First-principles data

PET-OMat-S (machine-learned potential) gives AlIn3Ga2As6 in P1 an E_form of -0.30 eV per atom.
r²SCAN+D3(BJ) gives As_S (site 5 of 6) in trigonal MoTiWS6 in P3m1, no. 156 (with 4.17% arsenic) a density of electronic states g(E) within roughly 0.4 eV on either side of the Fermi level of 0.274 states/eV per atom.
DFT-PBEsol predicts that an orthorhombic VTiGe4(110) slab in F222, no. 22 (thickness t = 8.6 Å) has a net magnetic moment μ of 0.17 Bohr magnetons per atom.
revTPSS predicts that SrAu2 in P6/mmm has a density of electronic states g(E) within roughly 0.4 eV on either side of the Fermi level of 0.327 states/eV per atom.
DFT-PBE predicts that tetragonal CuNi2Co in P4mm, no. 99 has a net magnetic moment μ of 0.68 Bohr magnetons per atom.
BLYP predicts that v_Mg[0] in tetragonal Mg2SSe in P-4m2, no. 115 (32-atom simulation cell) has a net spin magnetic moment per cell of 2 μB and a highest spin moment of any atom of 0.283 μB.
PET-MAD-S 1.6 (machine-learned potential) predicts that monoclinic InCd2SbS4Br2 in Cm, no. 8 has a bulk modulus of 28 GPa.
PBE+D3(BJ) gives an atomically thin sheet of 4H-SnS2 (3-layer stack) a VBM depth below vacuum of 6.67 eV. Experiment gives SnS2 (P-3m1) an ionisation energy of 6.54 eV.